Q: What does r2SCAN give for a freestanding NW (wire axis ∥ [110], D = 0.8 nm) of cubic AlOs in Pm3̄m (modeled as a periodic Al₈Os₈ cell of 16 atoms) (remark: partly reconstructed from the ideal cut; magnetic here, unlike the bulk, perhaps spuriously; functionals differ widely on its moments; its moments gain little, and may vanish with more k-points)?
A: The largest atomic magnetic moment is 0.19 μB, the lowest atomic magnetic moment (negative if opposed to the largest) is -0.04 μB and the net sum of the atomic magnetic moments (per 16-atom cell) is 0.60 μB.

Task: estimate the RPBE on rescaled PBEsol geometries result for a freestanding NW (wire axis ∥ [110], D = 0.46 nm) of cubic Ni in Fm3̄m (periodic cell containing 4 atoms).
Answer: largest atomic magnetic moment 0.88 μB, lowest atomic magnetic moment (negative if opposed to the largest) 0.82 μB and net sum of the atomic magnetic moments (per 4-atom cell) 3.40 μB

Task: estimate the RPBE on rescaled r²SCAN geometries result for a free-standing 0.98 nm diameter [001] nanowire of Ta2Si in I4/mcm (24 atoms per repeat, as Ta16Si8) (remark: partly reconstructed from the ideal cut; functionals differ widely on its moments).
Answer: largest atomic magnetic moment 0.26 μB, lowest atomic magnetic moment (negative if opposed to the largest) -0.01 μB and net sum of the atomic magnetic moments (per 24-atom cell) 1.11 μB

Task: estimate the RPBE on rescaled PBEsol geometries result for a free-standing (0001) nanofilm (thickness 0.79 nm) of hexagonal Co in P6₃/mmc (4 atomic layers thick, top surface covered by an ordered nitrogen overlayer at 9.6 atoms nm⁻²) (remark: a lower magnetic state may have been missed).
Answer: largest atomic magnetic moment 1.76 μB, lowest atomic magnetic moment (negative if opposed to the largest) -0.04 μB and net sum of the atomic magnetic moments (per 9-atom cell) 12.10 μB

Task: estimate the PBEsol result for cleavage through a sheet of interstitial H in the (110) plane of Fe in Im-3m (4.55 H per nm² or 1 per 4 primitive cells of the plane, neutral cell, cut between atomic planes 1.97 Å apart).
Answer: largest atomic magnetic moment (at a rigid opening of 2.2 Å) 2.56 μB and largest atomic magnetic moment (rigidly separated, far apart) 2.55 μB

Q: What does r2SCAN give for a free-standing (112) nanofilm (thickness 0.66 nm) of tetragonal NbP in I4₁md (6 atomic layers thick, inequivalent surfaces, Nb-terminated top covered by an ordered chlorine overlayer at 3.4 atoms nm⁻²) (remark: magnetic here, unlike the bulk, perhaps spuriously; functionals differ widely on its moments)?
A: The largest atomic magnetic moment is 0.46 μB, the lowest atomic magnetic moment (negative if opposed to the largest) is -0.02 μB and the net sum of the atomic magnetic moments (per 13-atom cell) is 0.93 μB.

Task: estimate the RPBE on rescaled r²SCAN geometries result for a freestanding NW (wire axis ∥ [100], D = 1.34 nm) of tetragonal Al₃Os₂ in I4/mmm (modeled as a periodic Al₁₉Os₁₃ cell of 32 atoms) (remark: functionals differ widely on its moments; its moments gain little, and may vanish with more k-points).
Answer: largest atomic magnetic moment 0.00 μB

Task: estimate the PBEsol on rescaled r²SCAN geometries result for a freestanding NW (wire axis ∥ [100], D = 0.93 nm) of orthorhombic Si₂Zr in Cmcm (modeled as a periodic Zr₅Si₁₀ cell of 15 atoms) (remark: partly reconstructed from the ideal cut; its moments gain little, and may vanish with more k-points).
Answer: largest atomic magnetic moment 0.15 μB, lowest atomic magnetic moment (negative if opposed to the largest) 0.00 μB and net sum of the atomic magnetic moments (per 15-atom cell) 0.48 μB

Q: What does RPBE on rescaled r²SCAN geometries give for a free-standing 1.19 nm thick (111) film of Ag in Fm-3m (5 atomic layers, with 6.9 N atoms/nm² adsorbed in an ordered layer on the top face) (remark: functionals differ widely on its moments)?
A: The largest atomic magnetic moment is 0.11 μB, the lowest atomic magnetic moment (negative if opposed to the largest) is 0.00 μB and the net sum of the atomic magnetic moments (per 11-atom cell) is 0.15 μB.

Q: What does r2SCAN give for cleavage fracture on (101̄0) planes in hexagonal B₂Hf in P6/mmm (AlB₂ prototype, cleavage through the 0.91 Å interlayer gap, complementary Hf and B terminations) (remark: r2SCAN probably overstates the clean faces' magnetism)?
A: The largest atomic magnetic moment (rigidly separated, far apart) is 0.37 μB.

Task: estimate the RPBE on rescaled r²SCAN geometries result for a free-standing 0.61 nm thick (110) film of Mo3Al in Pm-3n (7 atomic layers, both faces Mo-terminated and cut 0.87 Å above the next Al layer) (remark: functionals differ widely on its moments).
Answer: largest atomic magnetic moment 0.15 μB, lowest atomic magnetic moment (negative if opposed to the largest) 0.00 μB and net sum of the atomic magnetic moments (per 14-atom cell) 0.72 μB

Task: estimate the r2SCAN result for a free-standing 1.86 nm thick (110) film of CoSi in P213 (36 atomic layers, both faces Si-terminated and cut 0.58 Å above the next Co/Si layer) (remark: magnetic here, unlike the bulk, perhaps spuriously; functionals differ widely on its moments).
Answer: largest atomic magnetic moment 1.04 μB, lowest atomic magnetic moment (negative if opposed to the largest) -0.04 μB and net sum of the atomic magnetic moments (per 48-atom cell) 5.28 μB